Zr₃Ru₁₂AlC₄ (Cmmm) by r²SCAN => energy of formation -0.30 eV/atom
V₁₃O₁₆ (I4̄3m), face: (5 1 0) by r²SCAN => mean surface energy of the equilibrium shape 1.24 J/m², flatness of the equilibrium shape 1, elongation of the equilibrium shape 1, formation energy of a 5 nm particle -2.362 eV per atom
Pt, spin polarization neglected by r²SCAN => energy of formation 0.00 eV/atom
Rb2Ba2Ni3O9 (P-6m2) by r2SCAN+U => density 4.48 g/cm³, energy above competing phases 62 meV/atom
Hf5Ti2N8 (Cmmm) by r²SCAN => density 10.40 g/cm³, energy above competing phases 40 meV/atom, cohesive energy 7.17 eV/atom, states at Fermi level 0.32 per eV per atom
MgB₂C₂ (Cmce) by HSE06 => theoretical band gap 1.90 eV
Ta₃WNi₂N (Fd3̄m) by PBEsol => shear modulus 139 GPa, Young's modulus 358 GPa
Ba2IrO4 (I4/mmm) by r²SCAN => share of the equilibrium shape on its main form of face 47 %, elongation of the equilibrium shape 1
ScPd₆Sn(1 0 0) (P4/mmm) by r²SCAN => surface energy 1.50 J/m2
Sc₂Ni₂Cu₅ (C2/m) by PBEsol => shear modulus 61 GPa, Young's modulus 160 GPa
CdTi4(AsO4)6 (P-1) by r²SCAN => bulk modulus 55 GPa
AgAuZn₂ (Fm3̄m) by r²SCAN => shear modulus 27 GPa, Young's modulus 74 GPa
La₃SnC(3 1 0) (Pm3̄m) by r²SCAN (remark: perhaps lowered by a distortion) => surface energy 0.91 J/m2
HoTaO4 (C2/c) by r²SCAN => shear modulus 80 GPa, Young's modulus 207 GPa
SrCa₃Se₄ (Cmmm) by the study of doping limits (r2SCAN+rVV10, against HSE06's band edges) => p-type doping limit above the valence-band top -0.57 eV, n-type doping limit below the conduction-band bottom -1.22 eV, higher doping limit -0.57 eV
DyNiTl (P6̄2m), hydrogen at an interstitial site (Hᵢ) by r²SCAN (remark: 4f moments left out) => change of the cell's net moment with one H atom added 0.00 μB
ZnSc₂Ga₂O₇ (P6₃mc) by r²SCAN => density 5.05 g/cm³, energy above competing phases 42 meV/atom, cohesive energy 5.66 eV/atom
Ba₂CaPd₃O₆ (Fmmm) by r2SCAN+rVV10 => net moment 0.00 μB/atom
W₇Mo (R3̄m) by r²SCAN => volume 15.9 Å³/atom
Fr₃SbTe₃ (Pnma) by r2SCAN+D4 => density 5.25 g/cm³, energy above competing phases 18 meV/atom
B2AsP (P3m1), (10-12) surface by r2SCAN+rVV10 (remark: may be polar) => surface energy 2.09 J/m2
TiWPd₆(202̄1) (P6₃/mmc) by r²SCAN => surface energy 1.91 J/m2
YNbRu₂(1 1 0) (Fm3̄m) by r²SCAN => work function 3.72 eV
Ti₂Pt₃AuAl₁₄ (I4mm), helium at an interstitial site (Heᵢ) by r²SCAN => change of the cell's net moment with one He atom added 0.00 μB
NaTi5O8 (C2/m) by r²SCAN => largest atomic moment 0.42 μB, magnetisation 0.10 T, size of the spin polarisation at Fermi level 46 %, lead of parallel spins over the best other order -6 meV per magnetic atom
Sr₇PbCu₂₄O₃₂ (Pmmm) by r2SCAN+U => net moment 0.00 μB/atom
Zr3AlGe2Si3 (Cmcm), (111) surface by r²SCAN => surface energy 1.53 J/m2
InP by HSE06 => theoretical least direct gap 1.36 eV, density 4.70 g/cm³; vs experiment: band gap = 1.35 eV (cubic (-43m)), density = 4.8 g/cm³ (zincblende)
LiCuCdSiSe₄ (P2₁/c) by r2SCAN+rVV10 => energy of formation -0.66 eV/atom
BaSnO₃ (P6₃/mmc) by r²SCAN => bulk modulus 117 GPa; vs experiment: BaSnO3 (Pm-3m): bulk modulus = 145.87 GPa (ceramic, 298 K, 95% dense, derived from measured E and G)
AlRhF₆ (Fm3̄m) by r²SCAN => energy of formation -2.74 eV/atom
Ta₁₂SnSe₃ (P4mm) by r2SCAN+rVV10 => shear modulus 67 GPa, Young's modulus 167 GPa